Simulation summary

LuNbO4 (space group P2/c), neutral Nb vacancy, 24-atom cell by r2SCAN -> total magnetic moment per cell 5 μB
Y3AlN4 (space group R-3m, #166), carbon dopant on a nitrogen site (next to 6 Y), site fraction 1/16 by PBE (remark: doubtful: the moment doesn't fit the electron count, so bands are partly filled on this k-mesh) -> total magnetic moment per cell 0.717 μB, largest local magnetic moment (spin contribution) 0.294 μB
calcium zirconium sulfide (CaZrS3) (space group Pnma, #62), arsenic dopant on a sulfur site (next to 2 Zr), site fraction 1/24 by r2SCAN (remark: doubtful) -> total magnetic moment per cell 1 μB, largest local magnetic moment (spin contribution) 0.306 μB
magnesium telluride (MgTe) (space group Cmc2_1, #36), neutral vacant magnesium site, (10-10)-oriented, in-plane biaxial strain of +1.5%, supercell size 32 atoms by PBE -> total magnetic moment per cell 2.001 μB, largest local magnetic moment (spin contribution) 0.225 μB
YCo4B (space group P6/mmm), Hf substituting for Y (20-fold site), 1 in 6 by r2SCAN (remark: doubtful) -> total magnetic moment per cell 25.8 μB
WMoS2Se2 (space group P-6m2), neutral S-on-Mo antisite, 24-atom cell by PBE+D3(BJ) (remark: doubtful: the moment doesn't fit the electron count, so bands are partly filled on this k-mesh) -> total magnetic moment per cell 0.623 μB, largest local magnetic moment (spin contribution) 0.161 μB
Al2GaP3 (space group P3m1, #156), silicon dopant on an aluminum site (site 2 of 2), site fraction 1/8 by PBEsol (remark: doubtful) -> total magnetic moment per cell 0.355 μB, largest local magnetic moment (spin contribution) 0.034 μB
Al4PAsSb2 (space group P1, #1), neutral vacant antimony site (site 2 of 2), 32 atoms per supercell by r2SCAN (remark: doubtful: the moment doesn't fit the electron count, so bands are partly filled on this k-mesh) -> total magnetic moment per cell 0.666 μB, largest local magnetic moment (spin contribution) 0.053 μB
sodium manganese dioxide (NaMnO2) (space group P2/c, #13), zinc dopant on a manganese site, site fraction 1/8 by r2SCAN -> total magnetic moment per cell 3 μB, largest local magnetic moment (spin contribution) 3.226 μB
Al2PAs (space group R3m), Ge substituting for P, under +1.2% of biaxial strain in the (0001) plane ({111} on the underlying cubic axes), 1 in 7 by PBEsol (remark: doubtful: the moment doesn't fit the electron count, so bands are partly filled on this k-mesh) -> total magnetic moment per cell 0.778 μB, largest local magnetic moment (spin contribution) 0.125 μB
ordered Zr0.25Ti0.75O2 (space group C222, #21), neutral vacant oxygen site (site 1 of 3), 36 atoms per supercell by r2SCAN (remark: doubtful) -> total magnetic moment per cell 1.926 μB
CuPt-ordered Ga0.5Al0.5As, neutral vacant aluminum site, 28 atoms per supercell by PBEsol (remark: doubtful: the moment doesn't fit the electron count, so bands are partly filled on this k-mesh) -> total magnetic moment per cell 0.628 μB, largest local magnetic moment (spin contribution) 0.042 μB